DFT results

Task: estimate the PBEsol ΔSCF on r2SCAN+rVV10 geometries result for a surface Hf atom (bonded to 6 O, and to I of the adsorbate; 3.1 Å below the adsorbate-free surface's top heavy atom) beside intact adsorbed TiI4 on amorphous HfO2 with a surface OH density of 6.7 nm⁻² (surface coverage 0.84 nm⁻²) (remark: its lab check passed, but had no case like this; one small patch, and a learned potential made the glass; its calibration, in a metal, may not carry over; less sure for a transition metal in a compound).
Answer: core-level Hf 4f7/2 binding energy (from the vacuum level of the adsorbate-free surface, calibrated to one measured line) 20.48 eV